DFT results

crystal  space group  case  functional  E<sub>surf</sub> [J/m^2]
monoclinic Ni<sub>2</sub>ZrY(001) slab  P2<sub>1</sub>/m  spin-paired calculation  DFT-r2SCAN  1.37
hexagonal Ti<sub>2</sub>BN(10-12) slab  P6<sub>3</sub>/mmc  -  DFT-r2SCAN  2.60